Calculated properties

Within r2SCAN meta-GGA, a Ga atom (with a share of the trapped electrons; neighbours O at 1.88, 1.90 and 1.93 Å; nearest metal Zn at 2.41 Å; 2.97 Å from the defect) at interstitial H (charge -1; as a hydroxyl; nearest metals Ga at 2.3 Å, In at 2.6 Å, In at 2.8 Å, In at 2.8 Å and Ga at 3.0 Å) in In-Ga-Zn oxide (amorphous, 3:1:2 metal atomic ratio) (remark: a learned potential made the glass; it may ionize in a larger cell; metals trap two of the electrons, and in HSE06 such forms are almost never as stable as charge +1) is found to have a number of s electrons gained within the atom's sphere on introducing the defect of 0.09.
Anti-site disordering in VSi₂ (space group P6₂22) (long-range order parameter 0.50, where 1 is ordered and 0 random, begun with parallel moments, atoms at rest, averaged over directions, two spin channels in parallel) was studied in LDA + Kubo-Greenwood on PBEsol geometries (remark: not checked against measurements; spin mixing could raise it; the host has few or slow carriers, so it may be off severalfold; the lattice partly rebuilt itself on relaxing; a cell changed shape, which a film might not allow), where its ρ_res equals 195 μΩ cm.
Within r²SCAN molecular dynamics, one impact of a neutral 25 eV Xe atom on bare (100)-oriented TiN surface (incident along the normal, aimed at a point 0.1 Å from the highest Ti atom, on a line that passes 0.10 Å from Ti 0.2 Å below the top and 0.10 Å from N 2.2 Å below the top, slab at 0 K, depths below the host's highest atom, negative above it) (remark: one trajectory, not a mean) is found to have a slab kinetic energy at 277 fs of 5.43 eV.
free-standing monolayer 2H-WS₂ with F replacing S next to a vacancy of S in the opposite S plane was studied in HSE06 hybrid DFT, where its preferred charge state when the Fermi level lies at the middle of the band gap equals 0.00 e, its q_max (stable charge states) equals 1 e and its most negative stable charge state equals -1 e.
A Zn atom (bonded to 4 O; 3.74 Å from the defect) at an O vacancy (charge +2; the missing O was bonded to 1 In and 3 Zn; nearest metals Zn at 2.4 Å, Zn at 2.5 Å, Zn at 2.7 Å, Zn at 3.1 Å and In at 3.1 Å) in amorphous InZnO_x (In/Zn = 1/5) was studied in LAK on r²SCAN geometries (remark: such values missed their lab check; a learned potential made the glass; includes a lasting rearrangement of the glass), where its ⁶⁷Zn C_Q equals -18.2 MHz.
Within r2SCAN meta-GGA, an O atom (bonded to 2 In and 1 Ga; 3.18 Å from the defect) at an O vacancy holding two H (charge 0; as two H on metals; the missing O was bonded to 2 In and 1 Ga; nearest metals Ga at 1.7 Å, In at 2.2 Å, In at 2.2 Å, In at 3.6 Å and Ga at 3.7 Å) in amorphous InGaO_x (In/Ga = 1/1) (remark: such values missed their lab check; a learned potential made the glass) is found to have a ¹⁷O quadrupole coupling C_Q (eQV_zz/h) of 3.77 MHz and an electric field gradient asymmetry parameter of 0.66.
Within r2SCAN meta-GGA, an O atom (bonded to 1 In and 2 Ga; 2.74 Å from the defect) at an O vacancy with one H 2.3 Å away (charge -1; as H on metal; the missing O was bonded to 1 In, 2 Ga and 1 Zn; the metals nearest to the vacant site are Ga at 1.6 Å, In at 1.7 Å, Ga at 2.5 Å, Zn at 2.6 Å and In at 3.7 Å) in In-Ga-Zn oxide (amorphous, 1:2:1 metal atomic ratio) (remark: such values missed their lab check; a learned potential made the glass; metals trap two of the electrons, and in HSE06 such forms are almost never as stable as charge +1) is found to have a ¹⁷O quadrupole coupling C_Q (eQV_zz/h) of 4.92 MHz and an electric field gradient asymmetry parameter of 0.58.
Within transition-state theory on r²SCAN+rVV10, the reaction Si-O + H2 → Si-H + H-O of one molecule with one Si-O bond in Al₂SiO₅ (amorphous) (at one 1.62 Å bond picked as typical, with the attacked Si bonded to 5 O, and the leaving O to 1 Si and 2 Al at angles of 93° and 132° to the bond) (remark: not checked against measurements; a learned potential made the glass; other bonds change too; may be several orders of magnitude too high; the search is unsure in glasses with a metal; rough, as the saddle's unstable mode wasn't resolved; the attacked bond doesn't fully break; no tunnelling or back reaction) is found to have a base-10 logarithm of the unimolecular rate constant in s⁻¹ for reaction of the pre-reactive complex at 25 °C of -31.2 and a base-10 logarithm of the per-bond reaction rate in s⁻¹ under equilibrium with the gas phase (p = 1 bar, T = 25 °C) of -41.6.
Within HISS, interstitial H next to interstitial O in bixbyite In2O3 (space group Ia-3) (net spin 0 μB at charge +1 and 1 μB at charge 0, in a metastable form at charge +1) (remark: a lower electronic state was found; one charge is never the lowest (negative U); one vibration describes it poorly; the host also self-traps holes; from an extrapolated curve; such barriers missed their lab check, and real ones can be far lower) is found to have a Marcus hole-capture barrier, q = 0 of 0.20 eV.
the reaction Ru(hfac)2(CO)2* → Ru(CF3C(O)CC(CF3)O)(hfac)(CO)2* + H* on Ru(0001) precovered with 15.7 Zn per nm² (1.59 nm² cell, hfac: hexafluoroacetylacetonate) was studied in RPBE//rev-vdW-DF2 (remark: the barrier may be too high, as the path starts above the reactants' lowest state; the reactant is unbound in this method, so this means little), where its barrier height from the adsorbed reactant to the transition state equals 4.57 eV.
Within HSE06 hybrid DFT, a complex of Mg replacing Ga and Cd replacing Ga in wurtzite GaN (space group P6₃mc) (charge -1, spin 1/2, about Cs symmetry, nucleus: N with 3 Ga at 1.91 to 1.92 Å and 1 Mg at 2.05 Å, 3.11 Å from the atom with the most spin) is found to have a ¹⁴N Fermi contact hyperfine constant of 4.59 MHz, an axial part b of the ¹⁴N hyperfine interaction (A∥ = a_iso + 2b) of 2.81 MHz, a ¹⁴N nuclear quadrupole coupling constant of -1.58 MHz, an asymmetry parameter η of 0.09, a Voronoi spin population of the atom of 0.051 electrons and a PAW-sphere s spin population of the atom of 0.002 electrons.
An O atom (in C5H7O2; bonded to C, and to C of the surface) of reacted acetylacetone (enol) (split into C5H7O2 (on C) and H (on C)) on clean diamond C(100)(2×1), symmetric-dimer reconstruction (coverage 0.99 per nm²) was studied in PBEsol ΔSCF on r²SCAN+rVV10 geometries (remark: not checked against measurements; other products may be lower), where its O 1s core-electron binding energy (CEBE) shift referenced to O attached to C in an isolated Hacac molecule equals 0.68 eV.
Ge (Fd-3m) doped with 1.56 at.% substitutional Ti (6.8×10²⁰ cm⁻³) (periodic array of neutral dopants, at the undoped r2SCAN lattice, no spin-orbit coupling, conduction band edge taken at L) was studied in r2SCAN meta-GGA (remark: not checked against measurements), where its number of delocalized host-band carriers per dopant atom equals 0.00.
Within HSE06 on r²SCAN geometries, an O atom (bonded to 2 In and 2 Ga; 2.52 Å from the defect) at an O vacancy holding one H (charge +1; as H on metal; the missing O was bonded to 3 In and 1 Ga; nearest metals In at 2.1 Å, Ga at 2.2 Å, In at 2.2 Å, In at 2.5 Å and In at 3.4 Å) in amorphous InGaO_x (In/Ga = 3/1) (remark: such values missed their lab check; a learned potential made the glass) is found to have a ¹⁷O quadrupole coupling C_Q (eQV_zz/h) of 1.87 MHz.
Within rev-vdW-DF2, the reaction Hf(CpH)Cl* → HfCl* + CpH* on Hf/N-terminated HfN(100) (remark: this method missed its lab check; DFT didn't follow the whole path) is found to have a barrier height from the adsorbed reactant to the transition state of 1.49 eV.
Within r2SCAN meta-GGA, Si (space group P63/mmc) (hexagonal-diamond structure, in shear on (10-10) along [-12-10], other stresses relaxed) is found to have a shear-induced dilatation at 1.4% shear strain of 0.0 %, a shear-induced dilatation at 3.5% shear strain of 0.0 %, a shear-induced dilatation at 7% shear strain of -0.1 %, a shear-induced dilatation at 10.5% shear strain of -0.2 %, a shear-induced dilatation at 14% shear strain of -0.5 % and a shear-induced dilatation at 17.5% shear strain of -0.9 %.
Within r2SCAN meta-GGA, a complex of Na replacing Zn and Al replacing Zn in zinc-blende ZnS (space group F4̄3m) (charge 0, Cs symmetry, local vibrational mode: the 5th highest of 5 found about its light atoms, mostly of atoms other than the defect's Al, in a phonon gap) (remark: the defect has a further local mode, which wasn't calculated) is found to have a normalized kinetic energy distribution (KED) weight in the mode for a neighboring S atom 2.22 Å away from the defect's Al of 0.15, a mode kinetic energy fraction on S at 2.29 Å from the defect Al atom (higher value of 2 such neighbors) of 0.13, a modal KE fraction (nearby S, maximum of 3 values) of 0.12, a kinetic energy distribution (KED) fraction for the more weakly contributing of 2 S atoms located 2.29 Å from the defect Al of 0.10, a fraction of the mode's kinetic energy on a nearby S atom (2nd largest contribution among 3 such atoms) of 0.10 and a fractional contribution of a nearby sulfur atom to the kinetic energy of the mode (3rd highest of 3 such contributions) of 0.09.
Within HSE06 on r²SCAN geometries, a Ga atom (bonded to 5 O; 3.50 Å from the defect) at interstitial H (charge -1; as H on metal; nearest metals In at 1.8 Å, Zn at 2.7 Å, In at 2.9 Å, In at 3.3 Å and Ga at 3.3 Å) in In-Ga-Zn oxide (amorphous, 10:1:1 metal atomic ratio) (remark: such values missed their lab check; a learned potential made the glass; the structure isn't a minimum in HSE06; usually not the lowest form at this charge) is found to have a ⁷¹Ga quadrupole coupling C_Q (eQV_zz/h) of 23.2 MHz.
Within r²SCAN on r²SCAN+rVV10 geometries, a C atom (in C4FeO4; bonded to O and Fe; one of 4 alike) of the adsorbed product of the step Fe(CO)5 → Fe(CO)4* + CO on (0001) surface of β-Si₃N₄ with NH₂ and NH coverages of 6.0 and 6.0 nm⁻² (coverage 0.67 per nm²) (remark: the product may have lower forms) is found to have a ground-state Bader charge of C of 0.88 e and a range of initial-state C 1s core-level shifts among like atoms (max − min) of 0.45 eV.
Within r²SCAN+rVV10, tetragonal (P42/nmc) HfO2 with Sr on 3.12% of the cation sites, compensating vacancies on 1.56% of the O sites and uncompensated vacancies on 3.12% of the O sites (stress-free, one quasi-random Hf31SrO61 cell) (remark: the tetragonal cell is distorted, and is tetragonal only on average) is found to have a calculated density of 10.338 g/cm3 and an effective polar phonon frequency ω_eff of 259 cm⁻¹.
A complex of Si on the Hf site and Si on the Hf site in hafnon (HfSiO₄) (charge +2, C1 symmetry, local vibrational mode: the 4th highest of 4 found about its light atoms, in a phonon gap) was studied in r2SCAN meta-GGA (remark: its lab check passed, but had no case like this; further local modes may be missing; may lie within the host's longitudinal optical band), where its harmonic vibrational frequency equals 708 cm⁻¹ and its harmonic frequency with ³⁰Si replacing ²⁸Si at both Si sites of the defect equals 703 cm⁻¹.
indium interstitial close to the amorphous Al₂O₃/amorphous InGa₃Zn₂O₈ interface (2.8 Å into the amorphous InGa3Zn2O8 from interface 1, bonded to 6 O at charge +3, bonded to 1 Ga + 3 O at charge +1) was studied in r2SCAN meta-GGA (remark: one site in one model; includes a wider rearrangement of the stack; not converged with the cell's size; the same calculation in HSE06 missed its lab check), where its defect effective U parameter centered on charge state +2 equals -0.29 eV.
a shorted capacitor of polar (Pca21) Hf0.5Zr0.5O2 (001) between RuAl(110) electrodes (8 cation planes thick, ordered alloy, CsCl-type RuAl strained to fit the film, abrupt single-domain model, polarization counted from cubic fluorite, with 1/2 O added for each outermost cation at its top interface, polarized toward the top interface) was studied in RPBE on r²SCAN+rVV10 geometries (remark: not checked against measurements; includes any change in the interface's reconstruction), where its ΔE vs. stoichiometric interface (ref. O₂, 0 K, no correction) equals -3.27 eV per O added.
Within r2SCAN meta-GGA, an O vacancy plus 2 H near the a-SiO₂/a-InGaZnO₄ heterointerface, model 2 (5.7 Å into the amorphous SiO2 from interface 2) (remark: one site in one model; includes a wider rearrangement of the stack; the passivant doesn't stay bonded at the defect; an unsure charge correction; its depth differs with its charge; not checked against measurements) is found to have a reaction energy of passivation with H₂ as the atomic reservoir, E_F at midgap of amorphous InGaZnO₄ (negative if exothermic) of -0.69 eV.
Within ωB97X-D3(BJ), the prereaction complex for gas-phase formation of Mo(NH₂NH)I₃ and HI from MoI₄ and N₂H₄ by protonolysis (triplet) is found to have a d(Mo–I) for the bond broken by the reaction of 2.70 Å, a Mayer bond index of the Mo-I bond that the reaction cleaves of 0.95, a d(H–N) for the bond broken by the reaction of 1.02 Å, a Mayer bond index of the H-N bond that the reaction cleaves of 0.91, a r(Mo–N) for the bond made in the reaction of 2.15 Å and a MBO of the Mo–N bond that forms in the reaction of 0.98.
Within G0W0@ωB97X-D3(BJ)//ωB97X-D3(BJ), gaseous SeO (name: selenium monoxide) (remark: not checked against measurements) is found to have a BE of occupied level 1 (levels counted from the highest, degeneracies grouped) of 10.1 eV, a BE of occupied level 2 (levels counted from the highest, degeneracies grouped) of 12.6 eV, a BE of occupied level 3 (levels counted from the highest, degeneracies grouped) of 13.9 eV, a BE of occupied level 4 (levels counted from the highest, degeneracies grouped) of 14.5 eV, a BE of occupied level 5 (levels counted from the highest, degeneracies grouped) of 14.8 eV and a BE of occupied level 6 (levels counted from the highest, degeneracies grouped) of 20.1 eV.
Within HSE06 hybrid DFT, Li replacing Al in sapphire (Al₂O₃) (net spin 0 μB at charge 0 and 1 μB at charge -1) (remark: one vibration describes it poorly; such values missed their lab check) is found to have an energy of the effective phonon mode at charge 0, 1D configuration coordinate for the 0/-1 transition of 109 meV, a Huang–Rhys factor in charge state -1, starting from the geometry of charge state 0 of 100 and an energy of the effective phonon mode at charge -1, 1D configuration coordinate for the 0/-1 transition of 51 meV.
the gas-phase dissociative electron attachment e⁻ + Te(OH)(OtBu) → Te(OH) + OtBu⁻ was studied in PBE0-D3(BJ)//ωB97X-D3(BJ) (remark: not checked against measurements), where its thermodynamic threshold (T = 0 K) equals 0.68 eV.
Within r²SCAN+rVV10, polar orthorhombic (Pca21) Hf0.5Zr0.5O2 ((101) film at 0% biaxial strain, one quasi-random Hf16Zr16O64 cell, uniform polarization reversal through the tetragonal structure) is found to have an average displacement of the anions with respect to the cations of 0.575 Å and an effective charge per anion over the polarization reversal path of -1.96 e.
Within r2SCAN meta-GGA, Mn at an interstitial site in Si₂CN₄ (space group Aea2) is found to have a manganese Bader net charge at a total defect charge of +2 of 1.45 e, a manganese Bader net charge at a total defect charge of +1 of 1.31 e, a manganese Bader net charge at a total defect charge of 0 of 1.19 e, a manganese Bader net charge at a total defect charge of -1 of 1.14 e and a manganese Bader net charge at a total defect charge of -2 of 1.19 e.
A complex of Sc replacing Hf and F replacing O in m-HfO₂ (charge +1, spin 1/2, on the O site with 3 Hf at a mean 2.08 Å, about C1 symmetry, nucleus: Hf with 7 O at 2.04 to 2.23 Å, 2.23 Å from the atom with the most spin) was studied in HSE06 hybrid DFT (remark: the isotropic part lacks core polarization), where its ¹⁷⁷Hf principal hyperfine coupling constant (smallest in magnitude) equals -13.4 MHz, its intermediate-magnitude principal value of the ¹⁷⁷Hf hyperfine tensor equals -14.3 MHz and its principal component of A(¹⁷⁷Hf) with the largest absolute value equals -15.8 MHz.
A complex of S replacing O and Li replacing Ga in beta-Ga₂O₃ (space group C2/m) (charge +2, at a 6-fold site of Ga and a 4-fold site of O, C1 but nearly Cs symmetry, local vibrational mode: the 2nd highest of 2, an asymmetric O-S-O stretch) was studied in PBEsol at r²SCAN's lattice (remark: its lab check passed, but had no case like this), where its harmonic vibrational frequency equals 848 cm⁻¹.